Calculated properties

rev-vdW-DF2 run on Mo1 Te4 Ti1 (space group #187), vanadium incorporated on the molybdenum sublattice, 1 in 4 finished: substitution energy = 0.01 eV
r2SCAN run on WMo2Si6 (space group C222) (remark: doubtful: the gap is so narrow that the bands may be crossed or inverted) finished: computed band gap = 0.04 eV
PBEsol run on zinc blende Sn0.5Ge0.5 finished: density of states within about 0.4 eV of the Fermi level = 0.071 states/eV per atom, shear modulus (Hill average) = 30.96 GPa, Young's modulus (Hill average) = 77.60 GPa, elastic constant C11 = 81.96 GPa, elastic constant C12 = 37.61 GPa, elastic constant C44 = 38.72 GPa
PET-OMat-S (machine-learned potential) run on ordered Sc0.75Al0.25N (space group #166), neutral missing nitrogen atom (next to 3 Al and 3 Sc), 32-atom cell, from the pure elements finished: formation energy = 3.39 eV
PBE run on C1 Ge3 (space group #156), neutral missing germanium atom (next to 3 C), 36-atom cell finished: mean outward shift of the defect site's first shell of neighbours = 0.432 Å, largest shift of a host atom = 0.567 Å
r2SCAN run on Sr2ZrTiO6 (space group I4/m), (100) surface, 8.5 Å film finished: electron affinity = 2.90 eV
PBEsol run on D022 NbAl3, (100)-oriented surface, 3.8 Å film finished: work function = 4.18 eV
PBE run on S1 Ta3 Te5, two-dimensional (2D) nanosheet finished: density of states within about 0.4 eV of the Fermi level = 0.555 states/eV per atom
rev-vdW-DF2 run on CdCl2-type CoCl2, two-dimensional (2D) nanosheet, 1 layer finished: largest spin moment on one atom = 2.483 μB
PBE run on Al3 B1 N4 (space group #215) finished: highest zone-centre vibration of the computed cell = 752.2 cm⁻¹, energy of mixing from BN and AlN in the F-43m structure = 216.7 meV/atom
PBEsol run on Co1 O2 Pt1 (space group #166), (11-20)-oriented surface, 5.6 Å film finished: work function = 4.90 eV
LDA run on In2 O3 S3 V2 (space group #5) (remark: doubtful: it includes the strain energy of another functional's geometry) finished: formation energy = -1.46 eV per atom
MACE-MPA-0 (machine-learned potential) run on chalcopyrite LiInTe2 (space group I-42d) finished: formation energy = -0.65 eV per atom
r2SCAN run on ordered Ge1.5Si1.5N4 (space group #44), neutral missing silicon atom (6-fold site), 28-atom cell, from the pure elements (remark: doubtful: it includes the strain energy of another functional's geometry) finished: formation energy = 8.68 eV
vdW-DF-cx run on La1 Li1 Sb2 (space group #129), (100)-oriented surface, 8.7 Å film (remark: doubtful: it includes the strain energy of another functional's geometry) finished: surface energy = 1.23 J/m²
MACE-MPA-0 (machine-learned potential) run on C1 Hf1 N1 Ti1 (space group #99), boron incorporated on the nitrogen sublattice (next to 1 Hf and 5 Ti), 1 in 8 finished: substitution energy = 3.05 eV